Simulation summary

With GW (G0W0 from r2SCAN), we obtain for ordered AlAs0.875Sb0.125 [I-42m] a theoretical Eg of 2.04 eV.